* 4Hb-TaS2, Cl-on-S substitution (Cl_{S}) (site 1 of 2), 1 in 24: r2SCAN+D3(BJ) a 3.347 angstrom, unit-cell edge length c 23.81 angstrom, mean distance between the dopant and its 3 nearest neighbours 2.627 angstrom, change in average atomic volume 0.603 %
* MoCo6Al in P-6m2: DFT-PBEsol a 5.020 angstrom, unit-cell edge length c 4.048 angstrom
* Hg2MgS3 in Cmc2_1, I-on-S substitution (I_{S}) (next to 3 Hg and 1 Mg), 1 in 18: DFT-r2SCAN a 12.47 angstrom, lattice constant b 7.215 angstrom, unit-cell edge length c 6.838 angstrom, mean distance between the dopant and its 4 nearest neighbours 3.037 angstrom, change in average atomic volume 3.267 %
* CrHfCN in P4/mmm: DFT-r2SCAN a 3.166 angstrom, unit-cell edge length c 4.348 angstrom
* Al5Mo in P6_322, Nb-on-Al substitution (Nb_{Al}) (site 2 of 3), 1 in 40: DFT-r2SCAN a 4.872 angstrom, unit-cell edge length c 8.891 angstrom, mean distance between the dopant and its 12 nearest neighbours 2.791 angstrom, change in average atomic volume 0.627 %
* 2H-MoSe2 in P63/mmc, Pt substituting for Mo, 1 in 8: r2SCAN+rVV10 a 3.313 angstrom, unit-cell edge length c 13.09 angstrom, mean distance between the dopant and its 6 nearest neighbours 2.551 angstrom, change in average atomic volume 1.801 %
* BaYP2O8 in P-3m1, Si substituting for P, 1 in 6: DFT-r2SCAN a 5.404 angstrom, unit-cell edge length c 7.663 angstrom, mean distance between the dopant and its 4 nearest neighbours 1.617 angstrom, change in average atomic volume 0.713 %
* Co2NiSi2 in Pmma: DFT-r2SCAN a 4.800 angstrom, lattice constant b 3.682 angstrom, unit-cell edge length c 6.385 angstrom, volumetric mass density 6.849 g/cm3, average nearest-neighbor distance ⟨d_NN⟩ 2.305 angstrom, average distance between Co and its 10 nearest neighbours 2.376 angstrom